Simulation summary

According to PBE+D3(BJ), Fe substituting for Mo in WMoS4 in P-6m2 (1 in 4) has an a of 3.150 Å, a c of 12.05 Å, an average nearest-neighbor distance at the 6-coordinate dopant site of 2.325 Å and a change in cell volume per atom of -0.524 %.